Crystal; System; Method; Remark; E_act vs. separately adsorbed reactants [eV]
MoHOCl₃* + H* -> MoOCl₃* + H₂* on Mo (110); -; r2SCAN+rVV10//rev-vdW-DF2; "the same calculation in rev-vdW-DF2 missed its lab check; only an estimate, as no saddle converged"; 1.10
CH₃C(CH)CC(CH)CH₃* + O* -> CH₃C(C)CC(CH)CH₃* + OH* on Ru (101̄1); -; RPBE//rev-vdW-DF2; close to its periodic image, so may depend on the cell's size; 1.40
the reaction Si2H6* + Br* → SiH3SiH2* + HBr* on Si-terminated ZrSi2(021) (axes c < a < b); -; r2SCAN+rVV10//rev-vdW-DF2; "the same calculation in rev-vdW-DF2 missed its lab check; a pose with a barely broken bond is lower; probably too high; only an estimate, as no saddle converged"; 1.03
Ir(CO)₃* + AlH₃Cl* → IrH(CO)₃* + AlH₂Cl* on Ir(111); -; r2SCAN+rVV10//rev-vdW-DF2; "the same calculation in rev-vdW-DF2 missed its lab check; a bond is so stretched that an adsorbate may be little more than its pieces; an earlier saddle may be higher"; 0.43
the reaction RhCp(CO)2* + O* → RhCp(CO)* + CO2* on Rh(111) precovered with 10.2 O per nm²; 1.57 nm² cell; RPBE//rev-vdW-DF2; -; 1.26
the reaction Mo(N(CH3)2)2* + H* → Mo(N(CH3)2)* + HN(CH3)2* on Si-terminated hexagonal MoSi2(10-11); -; rev-vdW-DF2; "this method missed its lab check; a lower path, on which other bonds change too, may exist"; 1.63
Al(CH₃CH(CH₂)CH₃)2* + RuCl₂(CO)₃* → Al(CH₃CH(CH₂)CH₃)2Cl* + RuCl(CO)₃* on the Al-terminated RuAl(100) surface; -; RPBE//rev-vdW-DF2; -; 0.78
WF₆* + Si* -> WF₅* + SiF* on W (110); -; r2SCAN+rVV10//rev-vdW-DF2; "the same calculation in rev-vdW-DF2 missed its lab check; an adsorbed state has a lower form, perhaps behind a barrier"; 0.83